Simulation summary

Q: What does r2SCAN give for Mo₃Se₃I in R-3?
A: The zz component of the Mo electric-field-gradient tensor in its principal axis system is 3.02 ×10²¹ V/m², the (Vxx − Vyy)/Vzz at the Mo site is 0.36, the unsigned quadrupole coupling constant (QCC) of Mo is 1.60 MHz, the highest-frequency Mo NQR line is 0.470 MHz, the zz component of the Se electric-field-gradient tensor in its principal axis system is 6.26 ×10²¹ V/m² and the (Vxx − Vyy)/Vzz at the Se site is 0.90.

Task: estimate the r2SCAN result for La2Rh4Zn3 in Cmce.
Answer: zz component of the La electric-field-gradient tensor in its principal axis system 4.77 ×10²¹ V/m², (Vxx − Vyy)/Vzz at the La site 0.11, unsigned quadrupole coupling constant (QCC) of La 23.7 MHz and highest-frequency La NQR line 5.08 MHz